According to r²SCAN+rVV10, an N atom (in H3N2; bonded to H and N, and to 2 Rh of the surface) of the adsorbed product of the step N2H4 → NHNH2* + H* (N2H4 dissociates at a bond to H) on bare Rh(111) (coverage 1.01 per nm²) (remark: the product may have lower forms) has a bond length N-H of 1.02 Å, a bond length N-N of 1.44 Å, a bond length N-Rh (to the surface) of 2.07 Å and a height above the adsorbate-free surface's top heavy atom of 1.7 Å. At the LAK on r²SCAN geometries level, a Ga atom (bonded to 6 O at 1.90 to 2.33 Å) in a-In-Ga-O (cation ratio In:Ga = 1:2) (melt-quench model no. 2, without defects) (remark: such values missed their lab check; a learned potential made the glass) shows a quadrupole coupling C_Q of ⁷¹Ga of 31.1 MHz. At the r²SCAN ΔSCF on r²SCAN+rVV10 geometries level, a C atom (in C4F3; bonded to F and 2 C, and to W of the surface) of reacted hexafluorobutadiene (split into 3 × F (on W) and C4F3 (on W)) on bare (110)-oriented tungsten surface (adsorbate coverage of 0.88 per nm²) (remark: not checked against measurements; other products may be lower) shows a core-level C 1s binding-energy shift (relative to C bonded to 2 C and F in gaseous C4F6, after adding the adsorbate-free surface's work function) of -3.02 eV, an initial-state part of the C 1s shift (relative to C bonded to 2 C and F in gaseous C4F6, after adding the adsorbate-free surface's work function) of 0.38 eV and a final-state (screening) part of the C 1s shift (relative to C bonded to 2 C and F in gaseous C4F6, after adding the adsorbate-free surface's work function) of -3.40 eV. According to DD-PBE0 on HSE06 geometries, interstitial W in diamond cubic Si (space group Fd-3m) (charge +1, spin 1/2, about C3v symmetry, nucleus: Si with 4 Si at 2.35 to 2.37 Å, 5.93 Å from the atom with the most spin, mean of 3 alike) (remark: sensitive to the k-mesh) has a net spin on the atom (in its Voronoi cell) of 0.008 electrons. According to r²SCAN + defect scattering theory, interstitial O in Zr4Al3 (space group P6/mmm) (remark: not checked against measurements) has a residual resistivity in the dilute limit (averaged over directions) of 19.0 μΩ cm per at.%, a residual resistivity in the dilute limit (along a) of 23.9 μΩ cm per at.% and a residual resistivity in the dilute limit (along c) of 9.25 μΩ cm per at.%. According to r²SCAN+rVV10 on rev-vdW-DF2 geometries, an ordered monolayer of the phosphonic acid C12H27O3P (R-PO(OH)2 → RPO3H* + ½ H2, R = dodecyl) on bare (111)-oriented gold surface (3.43 molecules per square nanometre, with 1 in the computational cell) (remark: not checked against measurements; without the herringbone reconstruction) has a reaction energy per molecule (from the uncoated surface and the gas, negative if favourable) of -1.47 eV and a work function of the uncoated surface of 5.26 eV. At the DD-PBE0 level, one extra H2O molecule (intact or dissociated into two OH groups) in amorphous In-Ga-Zn-O (In:Ga:Zn = 2:1:1) (at a site beside a void where it rests at charge 0 as a whole molecule, with O bonded to Zn at 2.11 Å) (remark: a learned potential made the glass; not checked against measurements, and a related check on crystals missed; one site in one model) shows an energy as two hydroxyls less that as the whole molecule of -0.02 eV. According to LDA on r²SCAN+rVV10 geometries, a vacuum-separated ZrO2 (111) slab containing 5 cation planes and constructed from the non-centrosymmetric orthorhombic structure (space group Pca2_1) (polar axis: c, adsorbate: O as peroxide, atoms added per face per cell: 1, cell area: 46 Å²) (remark: not checked against measurements) has an energy of the crystal that it was cut from relative to the bulk monoclinic (P21/c) phase of 40.1 meV per cation. According to hybrid DFT (HSE06), YNiGe2 (space group Cmcm) (r2SCAN structure, axes a < c < b) has a ballistic conductance per area (across the (001) plane) of 0.572 ×10¹⁵ S/m², a ballistic conductance per area (across the (100) plane) of 0.533 ×10¹⁵ S/m², a ballistic conductance per area (across the (010) plane) of 0.392 ×10¹⁵ S/m², a ballistic conductance per area (across the (110) plane) of 0.531 ×10¹⁵ S/m², a ballistic conductance per area (across the (101) plane) of 0.543 ×10¹⁵ S/m² and a ballistic conductance per area (across the (011) plane) of 0.566 ×10¹⁵ S/m². At the B2GP-PLYP-D3(BJ)//ωB97X-D3(BJ) level, the dissociation of an isolated MgCl(OH) molecule into Mg(OH) and Cl⁻ upon capture of a free electron (remark: not checked against measurements) shows a thermochemical threshold energy at 0 K of 1.21 eV. According to rev-vdW-DF2, cyclo[CH2CHCHCHCHCHCHCH] on the Al termination of θ-CuAl2(001) has a net Bader charge on the adsorbate of -1.87 e, a work function change on adsorption (one adsorbate per 1.46 nm²) of -0.03 eV and a highest harmonic wavenumber of the adsorbate of 3031 cm-1. At the DFT-PBEsol level, trigonal silicon dioxide (space group P3121) (trigonal α-quartz lattice, (10-11)[-12-10] shear loading, other strains unconstrained) (remark: not checked against measurements; the functionals may not fail in the same way; the indices depend on the axes' setting, which may be turned 180° about c from the usual one) shows an engineering shear strain at the peak stress of 35 %. According to ωB97M-V/SMD//B3LYP-D4, the intermediate in the aqueous cleavage of the Si-O bond of Si(CH3)3-OSi(OH)3 (a cluster model of a silylated oxide or low-k film) by OH⁻ with N(CH3)4⁺ (3 further explicit waters, etchant at 1 mol/L, its parts already together, associative path; at this point: adduct) has a Si-O Wiberg bond order (bond to the leaving group) of 0.39, an intrinsic atomic orbital charge on the central Si of 1.51 e and an intrinsic atomic orbital charge on the leaving O of -1.03 e. According to r²SCAN with semicore states, an O atom (bonded to 2 In and 2 Ga at 1.90 to 2.30 Å) in amorphous InGaZnO4 (cooled at 270 K/ps) (defect-free, quenched sample 5) (remark: such values missed their lab check; a learned potential made the glass) has a quadrupole coupling C_Q of ¹⁷O of -1.21 MHz. At the HSE06 on r²SCAN+rVV10 geometries level, P42/nmc ZrO2 containing 3.12 cation% La, 3.12 cation% Ga and compensating vacancies on 1.56% of O sites (stress-free, Zr30LaGaO63 SQS supercell, one configuration) (remark: not checked against measurements) shows a highest filled level relative to the polar Pca21 phase's (aligned at the anions) of -0.05 eV and a lowest empty level relative to the polar Pca21 phase's (aligned at the anions) of 0.52 eV. At the B2GP-PLYP-D3(BJ)//ωB97X-D3(BJ) level, gas-phase dissociative attachment (e + Cr(OH)2 → OH + Cr(OH)⁻) (remark: not checked against measurements) shows a thermochemical threshold energy at 0 K of 3.49 eV. At the DFT (r2SCAN) level, TaN (space group P-6m2) (WC-type structure, in compression along [0001], other stresses relaxed) (remark: past the first instability in r2SCAN) shows a distance between the Ta-N neighbours that the load stretches most (at 22% compressive strain) of 2.123 Å, a distance between the Ta-N neighbours that the load stretches most (at 24% compressive strain) of 2.124 Å, a distance between the Ta-N neighbours that the load stretches most (at 25% compressive strain) of 2.135 Å, a distance between the Ta-N neighbours that the load stretches most (at 25.5% compressive strain) of 2.144 Å and a distance between the Ta-N neighbours that the load stretches most (at 26% compressive strain) of 2.163 Å. According to ωB97X-D3(BJ), the gas-phase addition Mo((CH3)3CN)2(N(CH3)2)2 + H2O → Mo((CH3)3CNH)((CH3)3CN)(N(CH3)2)2(OH) has a reaction entropy at 298 K and 1 bar of -177.9 J/(mol K) and a zero-point contribution to the reaction enthalpy of 17.0 kJ/mol. According to PBE0-D3(BJ)//ωB97X-D3(BJ), gas-phase SiCl2(NH2)2 fragmentation yielding SiCl2(NH2) and NH2 (remark: not checked against measurements) has a bond dissociation energy at 0 K of 4.56 eV. At the ωB97M-V//ωB97X-D3(BJ) level, gaseous HNO (name: nitroxyl) (remark: not checked against measurements) shows a vertical ionization energy of 10.50 eV, an adiabatic ionization energy of 10.11 eV, an adiabatic electron affinity of 0.39 eV and an anion vertical detachment energy of 0.83 eV. At the ωB97M-V//ωB97X-D3(BJ) level, the gas-phase dissociation Ir(SiH3)(CO)3⁺ → Ir(SiH3)(CO)2 + CO⁺ (remark: not checked against measurements) shows a dissociation energy at 0 K of 7.72 eV. At the ωB97X-D3(BJ) level, the reactant complex of the gas-phase reaction Si(CH3)3(N(CH3)2) + cyclo[OSiH2OSiH2OSiH2OSiH2] → Si(CH3)3(OSiH2OSiH2OSiH2OSiH2N(CH3)2) (singlet; second reactant: a molecular model of a siloxane ring of four Si; surface modeled: silica) shows a Si-N distance (bond that the reaction forms) of 2.26 Å and a Si-N Mayer bond order (bond that the reaction forms) of 0.36. According to ωB97X-D3(BJ), gaseous Cl2O⁻ (doublet, much stretched, anion of: dichlorine monoxide) has a zero-point energy of 0.071 eV. According to r²SCAN+rVV10, MoOCl4 adsorbed on a full inhibitor layer of butanal (bound by butanal → C4H7O* + ½ H2; 5.6 per nm²) on clean TiN(100) (cell footprint 1.78 nm²) (remark: not checked against measurements; the adsorbed precursor is ionized, so this holds only at about one per cell) has a molecular adsorption energy (negative if bound) of -1.70 eV.